Compound  Symmetry  Case  Theory  Result
Ir2Sb3As3(11-20) slab  R-3, #148  -  r2SCAN+rVV10  surface energy 1.45 J/m2
Pb2InTe2Br  Cmcm, #63  -  r2SCAN+rVV10  density 7.10 g/cm³; energy above competing phases 58 meV/atom; cohesive energy 3.08 eV/atom
sodium indium oxide Na5InO4  Pmmn, #59  -  r2SCAN meta-GGA  net magnetic moment 0.00 μB/atom
lutetium titanium oxide Lu3TiO6  Ia-3, #206  -  r2SCAN+U  bulk modulus 168 GPa
Cu2BeGeS4  I-42m, #121  -  r2SCAN meta-GGA  volume 17.1 Å³/atom
manganese titanium vanadium oxide MnTiV4O14  R-3, #148  -  r2SCAN+U  bulk modulus 29 GPa
Sc-Ni-Al compound ScNiAl  Pnma, #62  (112) facet, without spin polarization  r2SCAN meta-GGA  surface energy 1.71 J/m2
zinc gallium sulfide Zn2Ga2S5  P1, #1  (110) facet  r2SCAN meta-GGA  surface energy 0.61 J/m2
Na2HfTeO6(100) slab  P21/c, #14  -  r2SCAN meta-GGA  surface energy 1.51 J/m2
Ba2AsF  I-42d  -  HSE06+D3  theoretical least direct gap 1.39 eV; theoretical band gap with spin-orbit coupling 1.29 eV; density 5.22 g/cm³; energy above competing phases 207 meV/atom
CuCr2As2S4  P3m1, #156  -  r2SCAN meta-GGA  net magnetic moment 0.00 μB/atom
zinc tantalum fluoride ZnTa2F12  R-3, #148  -  r2SCAN+D4  net magnetic moment 0.00 μB/atom
gallium aluminum nitride GaAl3N4  Pmn21, #31  C(N) center  the study of a defect (r2SCAN, along one configuration coordinate)  room-temperature width of the acceptor's emission band 0.55 eV; defect's Huang-Rhys factor 8.6
LaHfO3F  Cc, #9  -  r2SCAN meta-GGA  volume 14.3 Å³/atom
Y-Ir-In compound Y19Ir4In17  P4/m, #83  -  r2SCAN meta-GGA  density 7.24 g/cm³; energy above competing phases 12 meV/atom; cohesive energy 4.39 eV/atom; states at Fermi level 0.51 per eV per atom
Cd7S6Cl2  P-4m2, #115  -  HSE06 hybrid DFT  theoretical band gap 2.38 eV
Ca-Fe-Pt compound CaFe2Pt  Cmcm, #63  -  r2SCAN meta-GGA  largest atomic moment 3.05 μB; magnetisation 0.00 T; size of the spin polarisation at Fermi level 0.00 %; lead of parallel spins over the best other order -5 meV per magnetic atom
Cu11Mg2BeInSn5Te20  I-4, #82  -  r2SCAN meta-GGA  volume 29.1 Å³/atom
Zr-Re-Co compound Zr3Re5Co  R-3, #148  -  r2SCAN meta-GGA  density 13.84 g/cm³; energy above competing phases 10 meV/atom; cohesive energy 6.99 eV/atom; states at Fermi level 0.77 per eV per atom
yttrium molybdenum germanide YMo4Ge2  Pnnm, #58  -  GGA-PBEsol  density 8.44 g/cm³; energy above competing phases 140 meV/atom; states at Fermi level 0.59 per eV per atom
aluminum tungsten oxide Al2WO6  P42/mnm, #136  -  HSEsol  theoretical band gap 3.10 eV
Ba-Mg-Al compound Ba6Mg19Al4  F-43m, #216  -  r2SCAN meta-GGA  bulk modulus 29 GPa
magnesium cadmium beryllium sulfide MgCd2BeS4  Pmn21, #31  (110) facet  r2SCAN meta-GGA  surface energy 0.45 J/m2
Li6Rh4Pd4Pt4Ge3Si3  C2/m  -  r2SCAN+rVV10  formation energy -0.70 eV/atom